4H-SiC (space group P6₃mc), Mg atom occupying a Si lattice site adjacent to the C vacancy, 4H polytype, charge +1, spin 1/2, on the hexagonal site of Si and the quasi-cubic site of C, about C1 symmetry, nucleus: C with 3 Si at 1.85 to 1.86 Å and 1 Mg at 2.21 Å, with the most spin / DD-PBE0 on HSE06 geometries / isotropic ¹³C hyperfine coupling a 38.8 MHz / axial ¹³C hyperfine coupling b (A∥ = a + 2b) 46.3 MHz / net spin on the atom (in its Voronoi cell) 0.490 electrons